Computed values

GaAl4As4Bi (space group I-4m2, no. 119) was studied in PET-OMat-S (machine-learned potential), where its bulk modulus equals 57 GPa. SnGeSi8 (space group R3m, no. 160) was studied in GGA-PBEsol, where its bulk modulus equals 82 GPa. Fe3InAl2 (space group P4/mmm) was studied in GGA-PBEsol, where its bulk modulus equals 120 GPa. Within MACE-MPA-0+D3(BJ) (machine-learned potential), Sr2Au2MgO2Se2 (space group I4/mmm, no. 139) is found to have a bulk modulus of 84 GPa. K2Sb2SSe3 (space group P1, no. 1) was studied in LDA, where its bulk modulus equals 20 GPa. MgPbSnSe3 (space group P3m1, no. 156) was studied in PET-MAD-S 1.6 (machine-learned potential), where its bulk modulus equals 53 GPa. Within PET-OMat-S (machine-learned potential), GaAl2B2N5 (space group Imm2, no. 44) is found to have a bulk modulus of 234 GPa. Mg2SiGeSe6 (space group R3) was studied in SevenNet-0 (machine-learned potential), where its bulk modulus equals 61 GPa. Within GGA-PBEsol, Mg4La (space group I4/m) is found to have a bulk modulus of 37 GPa. TaTi2W2Mo (space group Amm2, no. 38) was studied in PET-OMAD-S (machine-learned potential), where its bulk modulus equals 191 GPa. Within GGA-PBEsol, YInS3 (space group R3c, no. 161) is found to have a bulk modulus of 74 GPa. Li3SbSe3S (space group Cm, no. 8) was studied in GGA-PBEsol, where its bulk modulus equals 27 GPa.